Computed values

Formula, Space group, Case, Functional, Result
Co2AgAl2, R3m, "neutral Co vacancy (next to 6 Al and 6 Co), 35-atom cell", PBEsol+DMFT, long-time d-shell moment in the paramagnet (maximum over sites) 0.769 μB; maximum equal-time d-shell moment 1.581 μB
Fe3Pt, R-3m, -, PBEsol+DMFT, long-time d-shell moment in the paramagnet (maximum over sites) 2.350 μB; maximum equal-time d-shell moment 2.653 μB
V2CoNi2Si4, P3m1, -, PBEsol+DMFT, long-time d-shell moment in the paramagnet (maximum over sites) 0.882 μB; maximum equal-time d-shell moment 2.112 μB
Hf5VC2N4, P3m1, "neutral N vacancy (site 4 of 4), 48-atom cell", PBEsol+DMFT, long-time d-shell moment in the paramagnet (maximum over sites) 0.594 μB; maximum equal-time d-shell moment 1.894 μB
Ni5GeAs2, -, "(001)-oriented film, thickness ≈ 11 Å, indices referred to the ordered cell, P substituted for the outermost As", PBEsol+DMFT, long-time d-shell moment in the paramagnet (maximum over sites) 0.071 μB; maximum equal-time d-shell moment 1.004 μB; mass enhancement m*/m 1.327
Heusler FeCo2Ge, -, "substitutional Si on the Ge site, 1/8 substitution", PBEsol+DMFT, long-time d-shell moment in the paramagnet (maximum over sites) 2.544 μB; maximum equal-time d-shell moment 2.736 μB
CaCuW2O8, P-1, "neutral vacancy on the O sublattice (site 3 of 4), supercell of 36 atoms", PBEsol+DMFT, long-time d-shell moment in the paramagnet (maximum over sites) 0.866 μB; maximum equal-time d-shell moment 0.956 μB
CoNi5, P2/m, "(0 0 1) face, film thickness 6.0 Å", PBEsol+DMFT, long-time d-shell moment in the paramagnet (maximum over sites) 1.251 μB; maximum equal-time d-shell moment 1.738 μB; mass enhancement m*/m 3.040
1T-TiTe2, -, -, PBEsol+DMFT, long-time d-shell moment in the paramagnet (maximum over sites) 0.107 μB; maximum equal-time d-shell moment 1.545 μB; mass enhancement m*/m 1.153
Fe3Al, Fm-3m, "substitutional Ti on the Al site, 1/8 substitution", PBEsol+DMFT, long-time d-shell moment in the paramagnet (maximum over sites) 2.382 μB; maximum equal-time d-shell moment 2.655 μB
CaMn2SnO6, R3, "substitutional Co on the Mn site (site 2 of 2), 1/8 substitution", PBEsol+DMFT, long-time d-shell moment in the paramagnet (maximum over sites) 4.801 μB; maximum equal-time d-shell moment 4.821 μB
Ti3Pd2, P4/mmm, -, PBEsol+DMFT, long-time d-shell moment in the paramagnet (maximum over sites) 0.369 μB; maximum equal-time d-shell moment 1.697 μB; mass enhancement m*/m 1.285